Calculated properties

Crystal	Symmetry	Case	Method	Remark	Result
SiH2CH3 adsorbate on the Si termination of TiSi2(111) (C54 structure) with an existing iodine adlayer of 5.9 atoms nm⁻²	-	in-plane cell area 1.36 nm²	r²SCAN+rVV10//rev-vdW-DF2	the same calculation in rev-vdW-DF2 missed its lab check on clean surfaces; the surface itself rearranges; the layer has a lower arrangement that the search missed	ΔE_form with CH4, SiH4 and H2 gases as the energy reference 0.05 eV; E_ads − E_ads(clean surface), positive if weaker 0.35 eV
N_O near the a-Al2O3/a-InGaZnO4 interface	-	5.2 Å into the amorphous Al2O3 from interface 2, at a site bonded to 3 Al, Fermi level at the VBM of amorphous InGaZnO4, against N2 molecules and O2 molecules	HSE06 hybrid DFT	one site in one model; includes a wider rearrangement of the stack; not converged with the cell's size; not checked against measurements	E_f (q = +2) 1.31 eV; E_f (q = +1) 3.50 eV
RuCl(CO)3(ads) on RuAl(110) with Al/Ru termination	-	-	rev-vdW-DF2	this method missed its lab check	formation energy with Ru(s), CH4(g), H2O(g), HCl(g) and H2(g) as reference species 1.79 eV
AlH3F adsorbed on Al-terminated D023-ZrAl3(110)	-	-	rev-vdW-DF2	this method missed its lab check	formation energy referenced to solid Al and gas-phase HF and H2 -2.49 eV
interstitial O near the SiO2/Si0.75Ge0.25(001) interface, with Si0.75Ge0.25 strained to match Si	-	1.9 Å into the amorphous SiO2 from interface 1, bonded to 1 Ge + 2 Si at charge +1, bonded to 2 Si at charge -2, Fermi level at the VBM of Si0.75Ge0.25, against O2 molecules	r2SCAN meta-GGA	one site in one model; its depth differs with its charge; not checked against measurements	E_f (q = +1) -2.69 eV
ScAl	Pm-3m	neutral Al monovacancy (V_Al), rich limits from the elemental reference phases or the onset of spontaneous vacancy formation, neglecting secondary compound phases	PBEsol on r²SCAN geometries	not checked against measurements	formation energy under Sc-rich conditions 0.58 eV; formation energy under Al-rich conditions 1.51 eV
interstitial C near the interface of SiO2 on 4H-SiC(1-100)	-	1.0 Å into the amorphous SiO2 from interface 2, bonded to 1 C + 3 Si at charge +2, bonded to 1 C + 2 Si at charge -2, Fermi level at the VBM of 4H-SiC, against graphite	HISS	one site in one model; includes a wider rearrangement of the stack; the defect moves or rebonds away from this site; not converged with the cell's size; not checked against measurements	E_f (q = 0) 1.24 eV
CH3CO on Rh(111) with 11.9 preadsorbed O atoms per nm²	-	in-plane cell area 1.01 nm²	rev-vdW-DF2	this method missed its lab check on clean surfaces	ΔE_form with CH4, H2O and H2 gases as the energy reference 2.22 eV; E_ads − E_ads(clean surface), positive if weaker 0.80 eV
SiH2CH3* on N(CH3)2-precovered Si-terminated t-WSi2(112) (4.0 N(CH3)2 per nm²)	-	in-plane cell area 1.24 nm²	rev-vdW-DF2	this method missed its lab check on clean surfaces	ΔE_form with CH4, SiH4 and H2 gases as the energy reference -0.14 eV
oxygen vacancy near the a-ZrO2/a-SiO2 interface	-	4.0 Å into the amorphous ZrO2 from interface 2, site bonded to 3 Zr, E_F at the VBM of amorphous ZrO2, vs. O2 molecules	r2SCAN meta-GGA	one site in one model; not checked against measurements	E_f (q = +1) 3.40 eV; E_f (q = 0) 6.19 eV
atomic H adsorbate on Si-terminated tetragonal MoSi2(112) with a preadsorbed H density of 4.8 per nm²	-	in-plane cell area 1.65 nm²	rev-vdW-DF2	this method missed its lab check on clean surfaces	formation energy w.r.t. H2 gas -0.27 eV
Me-amd adsorbed on Al/Cu-terminated θ-CuAl2(101)	-	Me-amd: N,N'-dimethylacetamidinate	r²SCAN+rVV10//rev-vdW-DF2	the same calculation in rev-vdW-DF2 missed its lab check	ΔE_form with CH4, NH3 and H2 gases as the energy reference 3.35 eV
an O vacancy near the interface of Al2O3 on In-terminated InP(001)	-	0.1 Å into the amorphous Al2O3 from interface 1, the upper cation-terminated (001) face of InP against Al2O3, at a site bonded to 1 Al + 2 In, Fermi level at the VBM of InP, against O2 molecules	HSE06 hybrid DFT	one site in one model; includes a wider rearrangement of the stack; a charge may be bound only by the small cell; not checked against measurements	E_f (q = -1) 6.11 eV
OH on Mo(321) with 10.8 preadsorbed F atoms per nm²	-	in-plane cell area 1.11 nm²	RPBE//rev-vdW-DF2	the same calculation in rev-vdW-DF2 missed its lab check on clean surfaces	formation energy (reference species: H2O(g), H2(g)) -0.33 eV; E_ads − E_ads(clean surface), positive if weaker 1.12 eV
vacant As site close to the coherent, pseudomorphic Al0.25Ga0.75As/GaAs(001) interface	-	2.1 Å into the Al0.25Ga0.75As from interface 1, at a site bonded to 1 Al + 3 Ga, Fermi level at the VBM of GaAs, against grey As	r2SCAN meta-GGA	one site in one model; not converged with the cell's size; not checked against measurements	E_f (q = -1) 4.23 eV; E_f (q = -2) 5.07 eV; E_f (q = -3) 5.90 eV
adsorbed SiFCH3 on Si-terminated Mo5Si3(110)	-	-	optB88-vdW//rev-vdW-DF2	the same calculation in rev-vdW-DF2 missed its lab check	formation energy relative to CH4(g), SiH4(g), HF(g) and H2(g) -1.94 eV